First-principles data

an unsupported (001) nanosheet comprising 6 cationic layers of orthorhombic Pca21-HfO2 (polar c axis, 2 H2O adsorbed on each surface per 26 Å² cell, surfaces labeled by the as-cut polarization) was studied in r²SCAN+rVV10 (remark: not checked against measurements; the film left that phase as it relaxed, and what it became depends on the search), where its surface excess energy per unit area relative to the parent crystal and gaseous H2O at 0 K, averaged over both sides equals -0.077 J m⁻² and its ΔE vs. bulk m-phase (P21/c) and free H2O at 0 K equals 23.8 meV per cation. Within LDA on r²SCAN+rVV10 geometries, a freestanding (112)-oriented tetragonal Hf0.5Zr0.5O2 (P42/nmc) thin film with a thickness of 8 cation layers (Miller indices referred to a 3.6 × 3.6 × 5.2 Å cell, alternating Hf and Zr planes, clean surface) (remark: not checked against measurements; the film left that phase as it relaxed, and what it became depends on the search) is found to have a surface excess energy per unit area relative to the parent crystal, averaged over both sides of 1.635 J m⁻², a relative energy ΔE referenced to monoclinic P21/c bulk of 552.6 meV per cation and a size of the vacuum-level shift from one face to the other of 0.00 eV.